Simulation summary

Formula & Method & Shear modulus (Hill average) [GPa] & Young's modulus (Hill average) [GPa] & Elastic constant C11 [GPa] & Elastic constant C12 [GPa] & Elastic constant C13 [GPa] & Elastic constant C33 [GPa] \\
\hline
stannite Ag₂CdSnSe₄ & PBEsol & 13.52 & 37.42 & 63.28 & 48.66 & 48.21 & 65.08 \\